{"formula": "fcc Cu(111)/C/fcc Cu(111) junction with 7.5 C atoms per nm²", "case": "listed from the bottom up, close-packed rows parallel, the two leads twinned", "xc": "LAK + Landauer transport", "remark": "the same calculation in r2SCAN missed its lab check on sharp joins of pure metals; an idealized interface; a lower structure may exist", "resistance-area product [fΩ m²]": 0.581, "average reflection probability R [%]": 39.4, "Landauer conductance per unit area [×10¹⁵ S/m²]": 0.6776}
{"formula": "the asymmetric 44.4° grain boundary (1 -11 5)/(-1 -1 1) (Σ21) in CsCl-type IrAl", "xc": "r2SCAN + Landauer transport", "remark": "this method missed its lab check on pure metals' clean boundaries; a form of nearly equal energy has another resistance; may not be converged", "resistance-area product [fΩ m²]": 6.80, "average electron reflection coefficient, incident from the (1 -11 5) grain [%]": 67.7, "average electron reflection coefficient, incident from the (-1 -1 1) grain [%]": 68.0, "Landauer conductance per unit area [×10¹⁵ S/m²]": 0.09979}
{"formula": "6.9 C/nm² at the interface of two hcp Ru(10-10) crystals", "case": "listed from the bottom up, close-packed rows parallel", "xc": "LAK + Landauer transport", "remark": "the same calculation in r2SCAN missed its lab check on sharp joins of pure metals; an idealized interface", "resistance-area product [fΩ m²]": 0.749, "average reflection probability R [%]": 51.5, "Landauer conductance per unit area [×10¹⁵ S/m²]": 0.6875}
{"formula": "asymmetric 52.2° grain boundary (5 -11 3)/(-5 -9 7) (Σ31) in fcc Ir", "xc": "PBEsol + Landauer transport", "remark": "the same calculation in r2SCAN missed its lab check", "resistance-area product [fΩ m²]": 0.572, "average electron reflection coefficient, incident from the (5 -11 3) grain [%]": 54.4, "average electron reflection coefficient, incident from the (-5 -9 7) grain [%]": 52.5, "Landauer conductance per unit area [×10¹⁵ S/m²]": 0.9335}
{"formula": "Σ65 (11 3 0)[001] symmetric tilt grain boundary in bcc Mo", "xc": "r2SCAN + Landauer transport", "remark": "this method missed its lab check", "resistance-area product [fΩ m²]": 0.604, "average reflection probability R [%]": 42.6, "Landauer conductance per unit area [×10¹⁵ S/m²]": 0.7058}
{"formula": "the bcc W(110) / about 10 Å of melt-quenched W5Si3 / bcc W(110) junction", "case": "the lowest in energy of 3 small samples, listed from the bottom up, close-packed rows parallel", "xc": "PBEsol+SOC + Landauer transport", "remark": "the same calculation in r2SCAN missed its lab check on sharp joins of pure metals; a learned potential made the glass; the film has at least partly crystallized", "resistance-area product [fΩ m²]": 3.45, "average reflection probability R [%]": 71.9, "Landauer conductance per unit area [×10¹⁵ S/m²]": 0.2087}
{"formula": "the bcc Mo(110) / 4 atomic planes of rock-salt TiN(001) / bcc Mo(110) junction", "case": "listed from the bottom up, matched at 7:5:7 surface cells, strained by up to 2.6%, each crystal's close-packed rows turned from the last one's by 9° then 9°", "xc": "PBEsol + Landauer transport", "remark": "the same calculation in r2SCAN missed its lab check on sharp joins of pure metals; an idealized interface", "resistance-area product [fΩ m²]": 1.66, "average reflection probability R [%]": 67.5, "Landauer conductance per unit area [×10¹⁵ S/m²]": 0.4055}
{"formula": "Li-rich antiphase boundary on (1 0 0) with displacement vector 1/2[1 -1 0] in L12 Al3Li", "xc": "PBEsol + Landauer transport", "remark": "the same calculation in r2SCAN missed its lab check on pure metals' clean boundaries", "resistance-area product [fΩ m²]": 0.430, "average reflection probability R [%]": 28.7, "Landauer conductance per unit area [×10¹⁵ S/m²]": 0.6683}